Simulation summary

Crystal & Space group & Theory & Result \\
\hline
CdB$_{21}$N$_{21}$ & P-6, No. 174 & r²SCAN+D4 & density 2.07 g/cm³; energy above competing phases 40 meV/atom \\
TlPb$_{5}$S$_{6}$ & C2/m, No. 12 & r2SCAN & formation energy -0.59 eV per atom \\
Ga$_{3}$Si$_{2}$HSe$_{3}$ & P-3m1, No. 164 & DD-r²SCANH with spin-orbit coupling & calculated band gap 2.32 eV \\
BaHfN2 & P4/nmm & r2SCAN & electronic permittivity 6.50; lowest optical vibration at Γ 71 cm⁻¹; highest vibration at Γ, with the longitudinal shift 748 cm⁻¹; mean frequency of the polar vibrations 98 cm⁻¹ \\